Calculated properties

a-Si$_{0.4}$N$_{0.4}$O$_{0.2}$, Ag atom occupying a Si site by HSE06 (remark: this method missed its lab check in oxides; a learned potential made the glass; only 3 of 6 sites gave a value) → σ of the vertical level E − E$_{V}$ over sites, q = -1 → -2 1.06 eV, σ of the vertical level E − E$_{V}$ over sites, q = -2 → -1 0.39 eV